Crystal  System  Functional  Remark  Result
hydroxyl-covered monoclinic HfO2(-111) with OH densities of 2.3 nm⁻² (terminal) and 2.3 nm⁻² (bridging)  C atom (bonded to H, 2 C and Ru; one of 5 alike) of intact adsorbed (2,4-dimethylpentadienyl)(ethylcyclopentadienyl)ruthenium, areal coverage of 0.76 per square nanometer  r²SCAN ΔSCF on r²SCAN+rVV10 geometries  not checked against measurements  core-level C 1s binding-energy shift (relative to C bonded to H, 2 C and Ru in gaseous Ru(EtCp)(dmpd), a mean over 5 such atoms) 0.00 eV; initial-state part of the C 1s shift (relative to C bonded to H, 2 C and Ru in gaseous Ru(EtCp)(dmpd), a mean over 5 such atoms) 0.76 eV; final-state (screening) part of the C 1s shift (relative to C bonded to H, 2 C and Ru in gaseous Ru(EtCp)(dmpd), a mean over 5 such atoms) -0.76 eV
bare Ru(0001)  C atom (in C14H17Ru; bonded to 2 H and C, and to 2 Ru of the surface) of the adsorbed product of the step Ru(EtCp)2 → C14H17Ru* + H* (Ru(EtCp)2 dissociates at a C-H bond of an ethyl's CH3), coverage 0.99 per nm²  r²SCAN ΔSCF on r²SCAN+rVV10 geometries  not checked against measurements; the product may have lower forms  core-level C 1s binding-energy shift (relative to C bonded to H, 2 C and Ru in gaseous Ru(EtCp)2, the lower in binding energy of 2 such, after adding the adsorbate-free surface's work function) -0.47 eV; initial-state part of the C 1s shift (relative to C bonded to H, 2 C and Ru in gaseous Ru(EtCp)2, the lower in binding energy of 2 such, after adding the adsorbate-free surface's work function) 2.04 eV; final-state (screening) part of the C 1s shift (relative to C bonded to H, 2 C and Ru in gaseous Ru(EtCp)2, the lower in binding energy of 2 such, after adding the adsorbate-free surface's work function) -2.51 eV
clean Cu(111)  C atom (bonded to 3 H and C; one of 4 alike) of intact adsorbed SiH2(NEt2)2, areal coverage of 0.67 per square nanometer  r²SCAN ΔSCF on r²SCAN+rVV10 geometries  not checked against measurements; the hole is probably overscreened in this small cell; a charge-transfer final state, so the main line may lie higher  core-level C 1s binding-energy shift (relative to C bonded to 3 H and C in gaseous SiH2(NEt2)2, after adding the adsorbate-free surface's work function) 0.00 eV; final-state (screening) part of the C 1s shift (relative to C bonded to 3 H and C in gaseous SiH2(NEt2)2, after adding the adsorbate-free surface's work function) -1.21 eV
hydroxylated (0001) surface of α-Al2O3 with a bridging OH density of 15.3 nm⁻²  C atom (bonded to H, O and 2 C; C-O 1.43 Å, C-C 1.52 Å; one of 3 alike) of intact adsorbed Ti(OiPr)4, areal coverage of 0.73 per square nanometer  r²SCAN ΔSCF on r²SCAN+rVV10 geometries  not checked against measurements  core-level C 1s binding-energy shift (relative to C bonded to H, O and 2 C in gaseous Ti(OiPr)4) -0.86 eV; initial-state part of the C 1s shift (relative to C bonded to H, O and 2 C in gaseous Ti(OiPr)4) -0.05 eV